Computed values

HfMo₂ deposited on AlGaSb₂ (001)
functional: r2SCAN with HSE06 band edges
remark: this method failed its lab check
electron barrier height: 0.42 eV
hole barrier height: 0.43 eV

orthorhombic Ag₃Sn (001)/trigonal hafnium disulfide (0001)
functional: r2SCAN+rVV10
closest atomic contact across the interface: 2.62 angstrom
interface dipole barrier: -0.84 eV

cubic magnesium sulfide (100)/cubic hafnium oxide (111) heterostructure
functional: r2SCAN+rVV10 with HSE06 band edges
VBM of MgS relative to HfO₂: 1.81 eV
CBM of MgS relative to HfO₂: 0.21 eV

GaAs₁₋ₓSbₓ (x = 0.1875)–InₓGa₁₋ₓAs (x = 0.1875) heterointerface (substrate: GaAs₀.₈₁₂₅Sb₀.₁₈₇₅(001))
functional: HSE06 + spin-orbit coupling
CBM of In₀.₁₈₇₅Ga₀.₈₁₂₅As relative to GaAs₀.₈₁₂₅Sb₀.₁₈₇₅: -0.167 eV
VBM of GaAs₀.₈₁₂₅Sb₀.₁₈₇₅ relative to In₀.₁₈₇₅Ga₀.₈₁₂₅As: 0.205 eV
calculated energy gap of GaAs₀.₈₁₂₅Sb₀.₁₈₇₅: 0.935 eV
calculated energy gap of In₀.₁₈₇₅Ga₀.₈₁₂₅As: 0.972 eV

WSSe/PtSSe van der Waals heterostructure
functional: r2SCAN+rVV10 with HSE06 band edges
remark: this method failed a lab check: barrier for holes
VBM of PtSSe relative to WSSe: -0.744 eV

VRh₃ deposited on gallium antimonide (110)
functional: r2SCAN with HSE06 band edges
remark: this method failed its lab check
electron barrier height: 0.40 eV
hole barrier height: 0.14 eV

MoSeS on PtSe2
functional: r2SCAN+rVV10 with HSE06 band edges
CBM of MoSeS relative to PtSe₂: -0.226 eV

Fm-3m PrH2(111) on Cmcm AgCuS(100)
functional: r2SCAN+rVV10
remark: this method failed a lab check: work of separation
work of separation per unit area: 1.91 J m-2

amorphous AlO₀.₆N₀.₆/gallium arsenide heterojunction
functional: dielectric-dependent PBE0
remark: a learned potential made the glass; this method failed its lab check
calculated electronic band gap of the insulating layer: 4.698 eV

niobium dihydride deposited on germanium (110)
functional: r²SCAN
interfacial energy σ: 1.03 J m-2

tetragonal thorium oxysulfide (001)/hexagonal tungsten diselenide (0001) heterostructure
functional: r2SCAN+rVV10 with HSE06 band edges
VBM of ThOS relative to WSe₂: -1.65 eV
CBM of ThOS relative to WSe₂: -1.22 eV

GaSe on ZnPS3
functional: r2SCAN+rVV10 with HSE06 band edges
remark: this method failed a lab check: barrier for holes
VBM of ZnPS₃ relative to GaSe: -0.443 eV

indium phosphide–In₀.₆₈₇₅Ga₀.₃₁₂₅As₀.₃₁₂₅P₀.₆₈₇₅ heterointerface (substrate: InP(001))
functional: HSE06 + spin-orbit coupling
CBM of In₀.₆₈₇₅Ga₀.₃₁₂₅As₀.₃₁₂₅P₀.₆₈₇₅ relative to InP: -0.077 eV
VBM of InP relative to In₀.₆₈₇₅Ga₀.₃₁₂₅As₀.₃₁₂₅P₀.₆₈₇₅: -0.221 eV
calculated energy gap of InP: 1.384 eV
calculated energy gap of In₀.₆₈₇₅Ga₀.₃₁₂₅As₀.₃₁₂₅P₀.₆₈₇₅: 1.086 eV

BaZr0.75Ti0.25O3/Ba0.5Ca0.5Zr0.5Sn0.5O3 on BaZr0.75Ti0.25O3(001)
functional: a dielectric-dependent hybrid + spin-orbit coupling
VBM of BaZr₀.₇₅Ti₀.₂₅O₃ relative to Ba₀.₅Ca₀.₅Zr₀.₅Sn₀.₅O₃: 0.499 eV
calculated energy gap of BaZr₀.₇₅Ti₀.₂₅O₃: 4.255 eV
calculated energy gap of Ba₀.₅Ca₀.₅Zr₀.₅Sn₀.₅O₃: 6.144 eV

orthorhombic iron diphosphide (001)/monoclinic niobium pentoxide (100)
functional: r2SCAN+rVV10
work of separation per unit area: 1.68 J m-2
closest atomic contact across the interface: 1.72 angstrom
interface dipole barrier: -0.43 eV

orthorhombic YCuS₂ (101)/tetragonal tin monoxide (001)
functional: r2SCAN+rVV10
work of separation per unit area: 0.48 J m-2
closest atomic contact across the interface: 2.58 angstrom
interface dipole barrier: 0.58 eV

Ti₃Pd₅ deposited on silicon (001)
functional: r2SCAN with HSE06 band edges
remark: this method failed its lab check
electron barrier height: 0.45 eV
hole barrier height: 0.67 eV

gallium nitride (112̄0) (wurtzite type) covered by iridium (001)
functional: r2SCAN+rVV10
remark: this method failed its lab check
interface separation energy: 2.86 J m-2
work of adhesion W_ad (at most 2γ_metal): 2.86 J m-2
contact angle θ: 101 °

holmium deposited on 3C-SiC (001)
functional: r2SCAN with HSE06 band edges
remark: this method failed its lab check; 4f levels left out
electron barrier height: 0.35 eV
hole barrier height: 1.87 eV

monoclinic CuAl (101̄) deposited on orthorhombic TcP₃ (100)
functional: r2SCAN+rVV10 with HSE06 band edges
remark: this method failed a lab check: a barrier's change between two metals on one substrate
electron barrier height: 0.30 eV
hole barrier height: 0.65 eV

V₃Sn deposited on O-terminated diamond (110)
functional: r²SCAN
interfacial energy σ: -3.61 J m-2

cubic aluminum phosphide (110)/tetragonal Ga₂AsP (100) [zincblende (110)] heterostructure, lattice match 3
functional: r2SCAN+rVV10 with HSE06 band edges
remark: this method missed its lab check
VBM of AlP relative to Ga₂AsP: -1.01 eV
CBM of AlP relative to Ga₂AsP: -0.50 eV

Lu₃Au/amorphous hafnium oxide stack
functional: r²SCAN
remark: a learned potential made the glass; this method failed a lab check: effective work function on HfO₂
effective gate work function φ_m,eff: 3.320 eV

Fm-3m CaSe(100) on P63mc InN(11-20)
functional: r2SCAN+rVV10 with HSE06 band edges
VBM of CaSe relative to InN: -0.09 eV
CBM of CaSe relative to InN: 2.07 eV